Calculated properties

crystal  symmetry  case  functional  remark  result
MgHfPt2Sb2  I-42d  (110) surface, 8.9 Å film  PBEsol  -  surface energy σ 1.37 J/m2
monoclinic MnTe2S6  C2/m, #12  sheet, number of layers: 2  PBEsol+DMFT  -  largest paramagnetic-state d-shell local moment at long times 3.193 μB; largest instantaneous d-shell magnetic moment 3.421 μB
triclinic In4Ga2N5As  P1, #1  Ga_In^{0} (site 1 of 4), 24 atoms per supercell, pure elements as reference  PBEsol  -  defect formation enthalpy ΔHf -0.89 eV
hexagonal Ba2Au2SnAs (barium gold tin arsenide)  P-6m2, #187  Va_As^{0}, 24 atoms per supercell, pure elements as reference  HSE06  doubtful: it includes the strain energy of another functional's geometry  defect formation enthalpy ΔHf 2.06 eV
tetragonal intermetallic Pt9In2Bi  P4/mmm, #123  Bi_In^{0}, calculated in a cell of 24 atoms  PBEsol  -  DOS within ~0.4 eV of EF 0.476 states/eV per atom
rhombohedral Ba3W2O9 (barium tungsten oxide)  R-3c, #167  Hf_Ba, 1 out of 6  PBEsol  -  ΔE_sub 3.57 eV
hexagonal TiS (titanium sulfide)  P-6m2, #187  Zr_Ti, 1 out of 18  HSE06  -  DOS within ~0.4 eV of EF 0.127 states/eV per atom
monoclinic MgPb2I6 (magnesium lead iodide)  C2/m, #12  sheet, number of layers: 2  r2SCAN+D3(BJ)  -  cleavage energy 0.17 J/m2
orthorhombic VNbO4 (vanadium niobium oxide)  Cmm2, #35  -  BEEF-vdW  doubtful: it includes the strain energy of another functional's geometry  formation energy -2.51 eV atom⁻¹
orthorhombic intermetallic AgCuIn4  Cccm, #66  Va_In^{0} (site 1 of 2), calculated in a cell of 36 atoms  r2SCAN  doubtful  DOS within ~0.4 eV of EF 0.345 states/eV per atom
hexagonal intermetallic HfPtAl  P-62c, #190  Au_Pt (9-fold site), 1 out of 12  PBEsol  -  ΔE_sub 1.30 eV
tetragonal intermetallic Pt2Ni2Cu3Ru  I4mm, #107  -  PBEsol  -  calculated density 13.41 g/cc; mean distance to the closest neighbouring atom 2.512 Å; a-axis length 3.749 Å; unit-cell parameter c 14.08 Å; Cu–neighbour distance averaged over the 12 closest atoms 2.576 Å; Ru–neighbour distance averaged over the 12 closest atoms 2.627 Å
tetragonal TiSnTe4 (titanium tin telluride)  I-4, #82  Se_Te, 1 out of 32  SevenNet-0 (machine-learned potential)  -  ΔE_sub -0.60 eV
rhombohedral US2Cl2  R-3m, #166  -  HSE06+D3(BJ)  -  harmonic average of the effective mass of holes over crystal directions 1.540 m_0
tetragonal intermetallic TiPd2Zn3  P4mm, #99  (110) surface, 6.7 Å slab  HSE06  doubtful: it includes the strain energy of another functional's geometry  surface energy σ 1.18 J/m2
CoNi3Cu4  P4mm  Li substituting for Cu (site 2 of 3), 1 in 16  r2SCAN+rVV10  doubtful: it includes the strain energy of another functional's geometry  ΔE_sub 0.09 eV
NbW3Al2N6  R3  -  r2SCAN  -  a-axis length 5.226 Å; unit-cell parameter c 17.54 Å
PdCu5  Cmmm  (100) surface, 5.5 Å film  HSE06  doubtful: it includes the strain energy of another functional's geometry  surface energy σ 1.44 J/m2
TiPdPb  F-43m  Ga substituting for Pb, 1 in 8  PET-OMat-S (machine-learned potential)  -  ΔE_sub -0.53 eV
C15b MgYNi4  -  Va_Mg^{0}, 24 atoms per supercell, pure elements as reference  HSE06  doubtful: it includes the strain energy of another functional's geometry  defect formation enthalpy ΔHf 1.44 eV
TaMo4Si3  C2/c  neutral Mo-on-Ta antisite, 32-atom cell  HSE06  -  DOS within ~0.4 eV of EF 0.482 states/eV per atom
monoclinic Sr2Mn2SnO8 (strontium manganese tin oxide)  C2/m, #12  -  PBEsol  -  elastic-constant Debye temperature TD 430.5 K
Zr3Ge2  P4/mbm  -  HSE06  -  C33 203.7 GPa; C44 106.0 GPa; Poisson's ratio (Voigt–Reuss–Hill average) 0.222
VMoF6  R-3  neutral V vacancy, 32-atom cell  HSE06  -  computed maximum gap around the Fermi energy 1.924 eV; computed HOMO-LUMO gap 1.924 eV; net μ_spin per cell 15 μB; highest spin moment of any atom 1.988 μB
orthorhombic Cu2CdSnSe2Te2  Fmm2, #42  -  PBEsol  -  DOS within ~0.4 eV of EF 0.151 states/eV per atom
hexagonal intermetallic UPtAl  P-62m, #189  (10-10) surface, 5.9 Å slab  PBEsol  -  magnetic moment 0.86 Bohr magnetons per atom
hexagonal TaMoC2 (tantalum molybdenum carbide)  P-6, #174  -  optB88-vdW  -  DOS within ~0.4 eV of EF 0.325 states/eV per atom
monoclinic VWGe4 (vanadium tungsten germanide)  C2/m, #12  (110) surface, 6.1 Å slab  PBEsol  -  electron work function 4.73 eV
gamma-InSe  -  Ni_In (site 2 of 2), 1 out of 14  LDA  doubtful: it includes the strain energy of another functional's geometry  ΔE_sub 2.22 eV
tetragonal intermetallic Ti3Fe2Al  P4/mmm, #123  (101) surface, 8.3 Å slab  r2SCAN  -  DOS within ~0.2 eV of EF 0.587 states/eV per atom
monoclinic ordered W0.25Mo0.75S0.75Se1.25  Pm, #6  P_S (site 1 of 3), 1 out of 6  HSE06+D3(BJ)  doubtful: it includes the strain energy of another functional's geometry  ΔE_sub 1.97 eV
rhombohedral intermetallic RuCuZn2  R-3m, #166  -  r2SCAN+D3(BJ)  -  Fermi velocity averaged over the Fermi surface 4.905 10⁵ m/s